According to r2SCAN meta-GGA, Cr₄InNiSe₈ (F-43m, cubic) has a formation enthalpy of -0.8 eV per atom.
According to r2SCAN+U, NiAu2GeO4 (P2/m) has a maximum spin moment within an atomic sphere of 1.68 μB.
According to r2SCAN meta-GGA, Ba2CoIrGa6 (R-3m) has a DOS(E_F) (with SOC) of 0.25 per eV per atom.
At the r2SCAN meta-GGA level, Al₄In₉La₁₁ (Cmmm, orthorhombic) shows a bulk resistivity times mean free path along the axis where the product is largest of 62.0 ×10⁻¹⁶ Ω m².
According to r2SCAN meta-GGA, Al₃In₂IrSc₃ (P-62m, hexagonal) has a n(Sc 3d) per atom summed over filled states of 1.8, a Sc 3d-band center vs. E_F (occupied states) of -1.67 eV, a n(Ir 5d) per atom summed over filled states of 8.1, an Ir 5d-band center vs. E_F (occupied states) of -2.91 eV, a n(In 5s) per atom summed over filled states of 1.1 and an In 5s-band center vs. E_F (occupied states) of -6.07 eV.
According to r2SCAN meta-GGA, AuB₂Ca₃Pd₉ (P-3m1, trigonal) has a Ca 3d partial density of states at the Fermi level per eV per Ca atom of 0.18, a Pd 4d partial density of states at the Fermi level per eV per Pd atom of 0.12, an Au 5d partial density of states at the Fermi level per eV per Au atom of 0.074 and a B 2p partial density of states at the Fermi level per eV per B atom of 0.34.
At the r2SCAN meta-GGA level, La₂MgO₁₂Sr₂Ti₃ (P2₁/c, monoclinic) shows a formation enthalpy of -3.5 eV per atom.
According to r2SCAN meta-GGA, WRh2Pt4 (C2/m) has a colour parameter L* of 87, a color coordinate a* of 0.00, a colour coordinate b* of 0.00 and a chroma in the CIE L*a*b* colour space of 0.00.